Computed values

SrIr2In2 (P4/nmm), (100) surface, 9.0 Å film | PBEsol | density of states within about 0.2 eV of the Fermi level 0.689 states/eV per atom
TaRh2(010) (No. 63), 11.9 Å film | HSE06 | density of states within about 0.2 eV of the Fermi level 0.511 states/eV per atom
orthorhombic Pt3Si(001), 11.0 Å film | r2SCAN | density of states within about 0.2 eV of the Fermi level 0.414 states/eV per atom
Y3Zn2Ga, slab model of the (110) surface, about 8 Å thick, with Sn for the outermost Ga | PBEsol | density of states within about 0.2 eV of the Fermi level 0.824 states/eV per atom
Ba2SrGe6(100) (No. 71), 9.3 Å film | PBEsol | density of states within about 0.2 eV of the Fermi level 0.421 states/eV per atom
SnCdSe2 (No. 123) | PBEsol | density of states within about 0.2 eV of the Fermi level 0.202 states/eV per atom | mean Fermi velocity 7.308 10⁵ m/s
SrPd4Bi2, slab model of the (001) surface, about 11 Å thick (on the ordered crystal's own axes), with As for the outermost Bi | PBEsol | density of states within about 0.2 eV of the Fermi level 0.617 states/eV per atom
CaCo2Si2, (100) film, about 10 Å thick | LDA | density of states within about 0.2 eV of the Fermi level 0.662 states/eV per atom
Ir2CoZn, slab model of the (100) surface, about 9 Å thick, with Fe for the outermost Co | PBEsol (remark: doubtful) | density of states within about 0.2 eV of the Fermi level 1.081 states/eV per atom | spin polarisation near the Fermi level -16.45 % | largest spin moment on one atom 2.804 μB
LaYIrGa(010) (No. 38), 10.4 Å film | r2SCAN | density of states within about 0.2 eV of the Fermi level 0.796 states/eV per atom
RuPdZnGa (F-43m) | r2SCAN+rVV10 | density of states within about 0.2 eV of the Fermi level 0.325 states/eV per atom | mean Fermi velocity 6.628 10⁵ m/s
MgAg2Cu(100) (No. 139), 4.0 Å film | r2SCAN+D3(BJ) (remark: doubtful) | density of states within about 0.2 eV of the Fermi level 0.417 states/eV per atom
MgCo2B2(100) (No. 139), 5.1 Å film | AM05 | density of states within about 0.2 eV of the Fermi level 0.499 states/eV per atom
Fe (iron) (No. 225) | rMS-RPBEl | density of states within about 0.2 eV of the Fermi level 1.028 states/eV per atom | mean Fermi velocity 3.501 10⁵ m/s | spin polarisation near the Fermi level -71.14 %
Sc2IrO6(001) (No. 136), 18.7 Å film | r2SCAN | density of states within about 0.2 eV of the Fermi level 0.693 states/eV per atom
TaWMo (No. 107) | MS-PBEl | density of states within about 0.2 eV of the Fermi level 0.387 states/eV per atom | mean Fermi velocity 8.025 10⁵ m/s
Zn2Al3(0001) (No. 164), 11.5 Å film | LDA | density of states within about 0.2 eV of the Fermi level 0.457 states/eV per atom
MgZrPd2(110) (No. 123), 4.5 Å film | r2SCAN | density of states within about 0.2 eV of the Fermi level 0.551 states/eV per atom
Ag2ZnF5(001) (No. 63), 10.6 Å film | SOGGA | density of states within about 0.2 eV of the Fermi level 0.658 states/eV per atom
Pt4NiCu5(100) (No. 12), 13.0 Å film | r2SCAN | density of states within about 0.2 eV of the Fermi level 0.547 states/eV per atom | spin polarisation near the Fermi level -24.74 % | largest spin moment on one atom 1.010 μB
In3BiTe4 (I4/mmm), (100) surface, 12.5 Å film | PBEsol (remark: doubtful) | density of states within about 0.2 eV of the Fermi level 0.458 states/eV per atom
Mg2YPd4Al(10-10) (No. 166), 3.9 Å film | HSE06 (remark: doubtful) | density of states within about 0.2 eV of the Fermi level 0.348 states/eV per atom
Au3Ag2Sn2 (C2/m), (110) surface, 7.6 Å film | TASK (remark: doubtful: the cells may differ in a second way, such as a distortion that only some of them made, so their differences needn't come from the stated change) | density of states within about 0.2 eV of the Fermi level 0.269 states/eV per atom
Hf2TiN3 (P21/m), (100) surface, 10.8 Å film | PBEsol | density of states within about 0.2 eV of the Fermi level 0.403 states/eV per atom
Nb2Ni7(001) (No. 12), 5.9 Å film | HSE06 (remark: doubtful) | density of states within about 0.2 eV of the Fermi level 0.522 states/eV per atom
Zr3CoGe2 (Pnma), (100) surface, 10.6 Å film | HSE06 | density of states within about 0.2 eV of the Fermi level 0.473 states/eV per atom
TiW3(0001) (No. 166), 4.6 Å film | r2SCAN | density of states within about 0.2 eV of the Fermi level 1.351 states/eV per atom
L21 VNi2Al(110), 4.1 Å film | r2SCAN | density of states within about 0.2 eV of the Fermi level 0.686 states/eV per atom
VPt3 (No. 221) | PBEsol | density of states within about 0.2 eV of the Fermi level 1.069 states/eV per atom | spin polarisation near the Fermi level 74.00 % | largest spin moment on one atom 1.430 μB; vs measured: VPt3 (phase not stated): ordered moment = 1 μB (for V, 1.7 K, atomically ordered)
Ta6W5Al(001) (No. 71), 13.6 Å film | r2SCAN | density of states within about 0.2 eV of the Fermi level 0.703 states/eV per atom
YbNi4P2(001) (No. 136), 3.5 Å film | HSE06 | density of states within about 0.2 eV of the Fermi level 0.442 states/eV per atom
Ag7Cu3(110) (No. 123), 8.1 Å film | r2SCAN+rVV10 | density of states within about 0.2 eV of the Fermi level 0.318 states/eV per atom